{"formula": "F–Si(100)(2×1) with one Si–F bond per dimer atom", "case": "C atom (in CH3; bonded to 3 H, and to Si of the surface) of reacted AlMe3 (split into C2H6AlF (with F from the slab, on F) and CH3 (on Si)), coverage 0.85 per nm²", "xc": "r²SCAN+rVV10", "remark": "other products may be lower", "carbon–hydrogen bond length [Å]": 1.09, "carbon–silicon bond distance to the surface [Å]": 1.88, "vertical offset Δz from the highest non-H atom of the pre-adsorption surface [Å]": 0.3}
{"formula": "hydroxylated monoclinic HfO2 (-111) facet with 2.3 terminal OH and 2.3 μ-OH groups per nm²", "case": "C atom (in C9H21O3Ti; bonded to H, O and 2 C; one of 3 alike) of the adsorbed product of the step O-H* + Ti(OiPr)4 → O-Ti(OiPr)3* + iPrOH, coverage 0.76 per nm²", "xc": "r²SCAN+rVV10", "remark": "the product may have lower forms", "carbon–hydrogen bond length [Å]": 1.10, "carbon–oxygen bond length [Å]": 1.45, "smallest bonded C–C distance [Å]": 1.51, "C-C bond length (max) [Å]": 1.52, "vertical offset Δz from the highest non-H atom of the pre-adsorption surface [Å]": 1.4}
{"formula": "am-SiO2 with a surface OH concentration of 4.1 per nm²", "case": "C atom (in C2H6ClSi; bonded to 3 H and Si; one of 2 alike) of the adsorbed product of the step O-H* + SiMe3Cl → O-SiMe2Cl* + CH4, coverage 0.69 per nm²", "xc": "r²SCAN+rVV10", "remark": "one small patch, and a learned potential made the glass; the surface is metastable, as it has a lower form; the product may have lower forms", "carbon–hydrogen bond length [Å]": 1.09, "carbon–silicon bond length [Å]": 1.84, "vertical offset Δz from the highest non-H atom of the pre-adsorption surface [Å]": 1.0}
{"formula": "Ru(0001), with a quarter layer of O in hcp hollows (2×2)", "case": "C atom (bonded to 2 H, C and Ru) of intact adsorbed (2,4-dimethylpentadienyl)(ethylcyclopentadienyl)ruthenium, coverage 0.99 per nm²", "xc": "r²SCAN+rVV10", "carbon–hydrogen bond length [Å]": 1.09, "C–C bond length [Å]": 1.42, "carbon–ruthenium bond length [Å]": 2.16, "vertical offset Δz from the highest non-H atom of the pre-adsorption surface [Å]": 2.1}
{"formula": "clean (0001) face of Al2O3 in the alpha phase", "case": "C atom (bonded to H, C and N; C-C 1.37 Å, C-N 1.37 Å) of intact adsorbed pyrrole, coverage 0.73 per nm²", "xc": "r²SCAN+rVV10", "carbon–hydrogen bond length [Å]": 1.08, "vertical offset Δz from the highest non-H atom of the pre-adsorption surface [Å]": 2.7}
{"formula": "Si0.5Ge0.5(100) passivated with OH on the Si end and H on the Ge end of every dimer, switching sides from one dimer to the next in the row", "case": "C atom (in C5H8O2; bonded to H and 2 C) of reacted acetylacetone (enol) (inserted into a surface Ge-Si bond), coverage 0.82 per nm²", "xc": "r²SCAN+rVV10", "remark": "one random arrangement of the alloy; other products may be lower", "carbon–hydrogen bond length [Å]": 1.09, "smallest bonded C–C distance [Å]": 1.35, "C-C bond length (max) [Å]": 1.50, "vertical offset Δz from the highest non-H atom of the pre-adsorption surface [Å]": 1.1}
{"formula": "Ir(111) slab with a p(2×2) array of O adatoms in threefold fcc positions (¼ monolayer)", "case": "C atom (in C6H14NSi; bonded to 3 H and C; one of 4 alike) of reacted SiH3(NiPr2) (split into C6H14NSi (on Ir and O), 2 × H (on Ir) and OH (with O from the slab, with no bond to the surface)), coverage 0.98 per nm²", "xc": "r²SCAN+rVV10", "remark": "other products may be lower", "carbon–hydrogen bond length [Å]": 1.09, "C–C bond length [Å]": 1.53, "vertical offset Δz from the highest non-H atom of the pre-adsorption surface [Å]": 2.3}